DFT results

crystal; space group; system; functional; remark; isotropic ¹⁷⁷Hf hyperfine coupling a [MHz]; axial ¹⁷⁷Hf hyperfine coupling b (A∥ = a + 2b) [MHz]
monoclinic HfO2; P21/c; La on Hf's site next to W on Hf's site, charge -1, spin 1, about C1 symmetry, nucleus: Hf with 7 O at 2.05 to 2.26 Å, 3.4 Å from the atom with the most spin; PBEsol on HSE06 geometries; "hardly checked against measurements for such a metal; the isotropic part lacks core polarization"; 8.54; -0.24
HfZrO4 (HZO); Pc, monoclinic; Zn-on-Hf substitution, polar orthorhombic phase, Hf and Zr in alternate (001) planes, charge -1, spin 1/2, about C1 symmetry, nucleus: Hf with 7 O at 2.03 to 2.27 Å, 4.69 Å from the atom with the most spin; r2SCAN on HSE06 geometries; "this charge is never the stable one; the isotropic part lacks core polarization"; 3.23; 1.11
bixbyite indium oxide; -; complex formed by a Hf-on-In substitution and a vacant In site, charge -1, spin 1/2, on the In site with 6 O at a mean 2.18 Å and the In site with 6 O at a mean 2.19 Å, about C1 symmetry, nucleus: Hf with 6 O at 1.97 to 2.24 Å, part of the defect, 5.39 Å from the atom with the most spin; r2SCAN on HSE06 geometries; "this charge is never the stable one; the isotropic part lacks core polarization"; -0.12; 0.02
alpha-quartz germanium dioxide; P3121, trigonal; complex formed by a Hf-on-Ge substitution and interstitial H, charge 0, spin 1/2, about C1 symmetry, nucleus: Hf with 4 O at 1.91 to 2.02 Å, part of the defect, 3.07 Å from the atom with the most spin; DD-PBE0 on HSE06 geometries; "this charge is never the stable one; the isotropic part lacks core polarization"; 52.6; 5.70
hafnon (hafnium silicate); -; complex formed by an Al-on-Si substitution and a P-on-Si substitution, charge -1, spin 1/2, about C1 symmetry, nucleus: Hf with 8 O at 2.10 to 2.27 Å, 3.49 Å from the atom with the most spin; PBEsol on HSE06 geometries; "this charge is never the stable one; the isotropic part lacks core polarization"; -6.65; 0.48
theta-alumina; -; complex formed by a Hf-on-Al substitution and a Mg-on-Al substitution, charge -1, spin 1/2, on the Al site with 6 O at a mean 1.93 Å and the Al site with 6 O at a mean 1.93 Å, about C1 symmetry, nucleus: Hf with 6 O at 2.05 to 2.26 Å, part of the defect and with the most spin; HSE06; "hardly checked against measurements for such a metal; the orbital term is left out, and may be large; the isotropic part lacks core polarization"; 212; -10.7